CaBiSc₃Te₄ (calcium bismuth scandium telluride) in P2/m was studied in DFT-r2SCAN, where its mass density equals 5.36 g/cm³, its E_hull (compound itself excluded from the hull) equals 13 meV/atom, its E_coh per atom equals 4.24 eV atom⁻¹ and its density of states at the Fermi energy equals 0.05 per eV per atom.

Bi₂FGdO₄ in P2/m was studied in DFT-r2SCAN, where its mass density equals 8.68 g/cm³, its E_hull (compound itself excluded from the hull) equals 11 meV/atom and its E_coh per atom equals 4.94 eV atom⁻¹.

Within r2SCAN+rVV10, CdHfN2 in P3m1 is found to have a mass density of 9.79 g/cm³ and an E_coh per atom of 5.43 eV atom⁻¹.

Within r2SCAN+rVV10, MgH2F4 in Pnnm is found to have a mass density of 2.46 g/cm³, an E_hull (compound itself excluded from the hull) of 27 meV/atom and an E_coh per atom of 4.03 eV atom⁻¹.

Within r2SCAN+rVV10, cesium thioantimonate(V) in Cmc2₁ is found to have a mass density of 3.70 g/cm³, an E_hull (compound itself excluded from the hull) of 33 meV/atom and an E_coh per atom of 3.28 eV atom⁻¹.

Within r2SCAN+rVV10, vanadium oxymonochloride in Pmmn is found to have a mass density of 3.49 g/cm³ and an E_coh per atom of 5.30 eV atom⁻¹. Experiment gives it a density of 3.44 g/cm³ (FeOCl type, 293 K, pycnometry).

Rb3TaSe4 in I-43m was studied in DFT-PBE, where its mass density equals 4.14 g/cm³ and its E_coh per atom equals 3.74 eV atom⁻¹.

Within r2SCAN+rVV10, molybdenum oxide tribromide in P4₂nm is found to have a mass density of 4.61 g/cm³, an E_hull (compound itself excluded from the hull) of -33 meV/atom and an E_coh per atom of 3.74 eV atom⁻¹.

Ba₂PbBiO₆ (barium lead bismuth oxide) in R-3 was studied in DFT-r2SCAN, where its mass density equals 8.07 g/cm³, its E_coh per atom equals 4.58 eV atom⁻¹ and its density of states at the Fermi energy equals 0.089 per eV per atom.

Within DFT-r2SCAN, Re₂MnNiSi₂ (rhenium manganese nickel silicide) in Ama2 is found to have a mass density of 12.67 g/cm³, an E_coh per atom of 5.59 eV atom⁻¹ and a density of states at the Fermi energy of 0.64 per eV per atom.

intermetallic Mn₂RhIr in Fm-3m was studied in DFT-r2SCAN, where its mass density equals 12.05 g/cm³ and its E_coh per atom equals 5.17 eV atom⁻¹.

AcRhTe (actinium rhodium telluride) in P2₁3 was studied in DFT-r2SCAN, where its mass density equals 9.20 g/cm³, its E_coh per atom equals 4.75 eV atom⁻¹ and its density of states at the Fermi energy equals 0.116 per eV per atom.

Within DFT-r2SCAN, ordered Cs₀.₅Na₀.₅Si in C2/c is found to have a mass density of 2.61 g/cm³, an E_hull (compound itself excluded from the hull) of 7 meV/atom and an E_coh per atom of 2.89 eV atom⁻¹.

Within DFT-r2SCAN, KV(SO4)2 in R-3 is found to have a mass density of 2.97 g/cm³, an E_hull (compound itself excluded from the hull) of -49 meV/atom and an E_coh per atom of 4.76 eV atom⁻¹.

FeAlBO4 in Pnma was studied in r2SCAN+U, where its mass density equals 4.15 g/cm³ and its E_hull (compound itself excluded from the hull) equals -10 meV/atom.

Within DFT-r2SCAN, intermetallic Lu₂Os₃Zn in P6₃/mmc is found to have a mass density of 15.85 g/cm³, an E_hull (compound itself excluded from the hull) of 65 meV/atom, an E_coh per atom of 6.09 eV atom⁻¹ and a density of states at the Fermi energy of 0.70 per eV per atom.

Within r2SCAN+U, MnV₂O₄ (manganese vanadium oxide) in Fd-3m is found to have a mass density of 4.72 g/cm³ and an E_hull (compound itself excluded from the hull) of 6 meV/atom. In experiments on MnV2O4 (Fd-3m), the density is 4.7 g/cm³ (cubic spinel, pycnometry).

intermetallic Mg₂NiSn in F-43m was studied in DFT-r2SCAN, where its mass density equals 5.44 g/cm³, its E_hull (compound itself excluded from the hull) equals 206 meV/atom, its E_coh per atom equals 2.86 eV atom⁻¹ and its density of states at the Fermi energy equals 0.33 per eV per atom.

Within DFT-r2SCAN, BaCrS₂ (barium chromium sulfide) in P4/nmm is found to have a mass density of 4.32 g/cm³, an E_coh per atom of 4.52 eV atom⁻¹ and a density of states at the Fermi energy of 0.09 per eV per atom.

Within DFT-r2SCAN, GdHRuSi in P4/nmm is found to have a mass density of 7.83 g/cm³, an E_hull (compound itself excluded from the hull) of 44 meV/atom, an E_coh per atom of 5.15 eV atom⁻¹ and a density of states at the Fermi energy of 0.36 per eV per atom.

Within r2SCAN+U+rVV10, PbCrO₃ (lead chromium oxide) in R3c is found to have a mass density of 8.94 g/cm³, an E_hull (compound itself excluded from the hull) of 82 meV/atom and a density of states at the Fermi energy of 0.25 per eV per atom.

Within DFT-PBE, Gd2FeC2Br in Amm2 is found to have a mass density of 7.14 g/cm³, an E_hull (compound itself excluded from the hull) of 24 meV/atom, an E_coh per atom of 5.55 eV atom⁻¹ and a density of states at the Fermi energy of 0.11 per eV per atom.

Ni3GeBiS2 in C2/m was studied in r2SCAN+rVV10, where its mass density equals 7.41 g/cm³, its E_hull (compound itself excluded from the hull) equals 68 meV/atom, its E_coh per atom equals 4.23 eV atom⁻¹ and its density of states at the Fermi energy equals 0.37 per eV per atom.

Within DFT-r2SCAN, MgZnO2 in I41/amd is found to have a mass density of 5.32 g/cm³ and an E_hull (compound itself excluded from the hull) of 46 meV/atom.

Within r2SCAN+rVV10, PbNiO3 in R3c is found to have a mass density of 9.04 g/cm³, an E_coh per atom of 4.45 eV atom⁻¹ and a density of states at the Fermi energy of 0.086 per eV per atom.

Within r2SCAN+U, Ag₂MnPdF₆ (silver manganese palladium fluoride) in P4/mmm is found to have a mass density of 5.64 g/cm³ and an E_hull (compound itself excluded from the hull) of 128 meV/atom.

MnCr₂WO₈ (manganese chromium tungsten oxide) in Immm was studied in r2SCAN+U, where its mass density equals 6.44 g/cm³ and its E_hull (compound itself excluded from the hull) equals 42 meV/atom.

Within DFT-PBE, UHfTa₂C₄ (uranium hafnium tantalum carbide) in R-3m is found to have a mass density of 13.95 g/cm³, an E_hull (compound itself excluded from the hull) of -3 meV/atom, an E_coh per atom of 8.20 eV atom⁻¹ and a density of states at the Fermi energy of 0.56 per eV per atom.

Within DFT-PBE, intermetallic Y₅Ga₃ in P6₃/mcm is found to have a mass density of 5.13 g/cm³, an E_hull (compound itself excluded from the hull) of 31 meV/atom, an E_coh per atom of 4.11 eV atom⁻¹ and a density of states at the Fermi energy of 1.46 per eV per atom.

Within DFT-r2SCAN, rocksalt titanium(III) nitride in Fm-3m is found to have a mass density of 5.39 g/cm³ and a density of states at the Fermi energy of 0.41 per eV per atom. When it is measured, the density is 5.4 g/cm³ (face-centred cubic, 298 K).

Within DFT-PBE, Na₂MnVF₆ (sodium manganese vanadium fluoride) in P2₁/c is found to have a mass density of 3.42 g/cm³, an E_hull (compound itself excluded from the hull) of 86 meV/atom and an E_coh per atom of 4.38 eV atom⁻¹.

Within r2SCAN+U, Mg₂MnCrO₆ (magnesium manganese chromium oxide) in R3 is found to have a mass density of 4.39 g/cm³ and an E_hull (compound itself excluded from the hull) of 93 meV/atom.